V2Ru3Ge2 (R3m) | PBEsol | elastic stiffness coefficient c33: 351.7 GPa | elastic stiffness coefficient c44: 73.47 GPa | Poisson's ratio (Hill): 0.336 | longitudinal wave velocity of the polycrystalline aggregate: 6.140 km s⁻¹ | shear sound speed (polycrystalline): 3.053 km s⁻¹ | Debye temperature derived from elastic moduli: 420.6 K
Cr2Pd2C (R-3m) | PBEsol | elastic stiffness coefficient c33: 430.6 GPa | elastic stiffness coefficient c44: 89.51 GPa | Poisson's ratio (Hill): 0.299 | longitudinal wave velocity of the polycrystalline aggregate: 6.275 km s⁻¹ | shear sound speed (polycrystalline): 3.361 km s⁻¹ | Debye temperature derived from elastic moduli: 495.1 K
Co2PdSi2 (P4/mbm) | PBEsol | elastic stiffness coefficient c33: 415.1 GPa | elastic stiffness coefficient c44: 80.87 GPa | Poisson's ratio (Hill): 0.317 | longitudinal wave velocity of the polycrystalline aggregate: 6.646 km s⁻¹ | shear sound speed (polycrystalline): 3.441 km s⁻¹ | Debye temperature derived from elastic moduli: 508.6 K
NbPd2Zr3 (P4/mmm) | PBEsol | elastic stiffness coefficient c33: 165.1 GPa | elastic stiffness coefficient c44: 43.28 GPa | Poisson's ratio (Hill): 0.402 | longitudinal wave velocity of the polycrystalline aggregate: 4.592 km s⁻¹ | shear sound speed (polycrystalline): 1.863 km s⁻¹ | Debye temperature derived from elastic moduli: 237.4 K
Hf4Ru5Sn (P4/mmm) | PBEsol | elastic stiffness coefficient c33: 396.6 GPa | elastic stiffness coefficient c44: 88.21 GPa | Poisson's ratio (Hill): 0.288 | longitudinal wave velocity of the polycrystalline aggregate: 5.113 km s⁻¹ | shear sound speed (polycrystalline): 2.788 km s⁻¹ | Debye temperature derived from elastic moduli: 364.1 K
Bi2Cu2O2SSe (P4mm) | rVV10 | elastic stiffness coefficient c33: 92.94 GPa | elastic stiffness coefficient c44: 23.68 GPa | Poisson's ratio (Hill): 0.331
In2NTi6 (P4/mmm) | HSE06 | elastic stiffness coefficient c33: 174.0 GPa | elastic stiffness coefficient c44: 80.45 GPa | Poisson's ratio (Hill): 0.324
Hg2SiS4 (I-42m) | PBEsol | elastic stiffness coefficient c33: 51.14 GPa | elastic stiffness coefficient c44: 23.74 GPa | Poisson's ratio (Hill): 0.315 | longitudinal wave velocity of the polycrystalline aggregate: 3.164 km s⁻¹ | shear sound speed (polycrystalline): 1.643 km s⁻¹ | Debye temperature derived from elastic moduli: 189.6 K
Na2S4SnZn (I-42m) | LDA | elastic stiffness coefficient c33: 76.17 GPa | elastic stiffness coefficient c44: 1.81 GPa | highest Gamma-point phonon wavenumber of the calculated cell: 346.1 cm-1 | Poisson's ratio (Hill): 0.422
C6GeSi5Sn2 (R3m) | PBEsol | elastic stiffness coefficient c33: 339.2 GPa | elastic stiffness coefficient c44: 46.94 GPa | Poisson's ratio (Hill): 0.297 | empirically predicted hardness HV: 11.29 GPa
C2N2NbTa3 (P-6m2) | PBEsol | elastic stiffness coefficient c33: 828.7 GPa | elastic stiffness coefficient c44: 153.6 GPa | Poisson's ratio (Hill): 0.251 | longitudinal wave velocity of the polycrystalline aggregate: 6.690 km s⁻¹ | shear sound speed (polycrystalline): 3.857 km s⁻¹ | Debye temperature derived from elastic moduli: 574.0 K
Y4Zn3Sn (R-3m) | PBEsol | elastic stiffness coefficient c33: 128.2 GPa | elastic stiffness coefficient c44: 32.76 GPa | Poisson's ratio (Hill): 0.277 | longitudinal wave velocity of the polycrystalline aggregate: 4.348 km s⁻¹ | shear sound speed (polycrystalline): 2.415 km s⁻¹ | Debye temperature derived from elastic moduli: 282.4 K
CoRuTa (P6_3/mmc) | r2SCAN | elastic stiffness coefficient c33: 487.8 GPa | elastic stiffness coefficient c44: 77.48 GPa | Poisson's ratio (Hill): 0.318 | longitudinal wave velocity of the polycrystalline aggregate: 5.589 km s⁻¹ | shear sound speed (polycrystalline): 2.887 km s⁻¹ | Debye temperature derived from elastic moduli: 403.1 K
CdLaMg5Y (P4/mmm) | HSE06 | elastic stiffness coefficient c33: 60.98 GPa | elastic stiffness coefficient c44: 38.68 GPa | highest Gamma-point phonon wavenumber of the calculated cell: 241.0 cm-1 | E_mix (ref. LaYCd6 and LaYMg6, both P4/mmm): 7.206 meV per atom | Poisson's ratio (Hill): 0.235 | longitudinal wave velocity of the polycrystalline aggregate: 4.482 km s⁻¹
Al3CoSn2Y3 (P-62m) | PBEsol | elastic stiffness coefficient c33: 162.2 GPa | elastic stiffness coefficient c44: 86.46 GPa | Poisson's ratio (Hill): 0.213 | longitudinal wave velocity of the polycrystalline aggregate: 5.392 km s⁻¹ | shear sound speed (polycrystalline): 3.257 km s⁻¹ | Debye temperature derived from elastic moduli: 390.0 K
C4Ti7V (R3m) | HSE06 | elastic stiffness coefficient c33: 323.3 GPa | elastic stiffness coefficient c44: 60.11 GPa | Poisson's ratio (Hill): 0.297